{"compound": "monoclinic HfO₂", "space_group": "P2₁/c, No. 14", "system": "W-on-Hf substitution", "method": "PBE0", "remark": "some electrons of W_Hf(-3) may be the host's own", "(3-/-) transition level above the valence band [eV]": 5.93}